slab model of the orthorhombic Pca21 HfO2 (010) surface (free-standing, 6 cation layers), polar along c, 1 × (2 N in place of 3 O) on each face of the 26 Å² cell by r²SCAN on r²SCAN+rVV10 geometries (remark: not checked against measurements) => surface formation energy (mean of both faces, relative to the crystal and free NH3 and H2O at 0 K) 5.16 J m-2, energy with respect to the bulk monoclinic (P21/c) phase and isolated NH3 and H2O molecules at 0 K 1474.6 meV per cation, E(parent bulk) − E(monoclinic P21/c bulk) 61.7 meV per cation, total energy change from the clean film per replacement of 3 O by 2 N, with NH3 uptake and H2O release (exothermic if negative) 5.060 eV, absolute vacuum-level difference between the two surfaces 0.00 eV
freestanding anatase-phase (I41/amd) TiO2 nanosheet with (101) faces and 5 cation layers, clean surface by PBEsol on r²SCAN+rVV10 geometries (remark: not checked against measurements) => surface formation energy (mean of both faces) 0.59 J m-2, absolute vacuum-level difference between the two surfaces 0.01 eV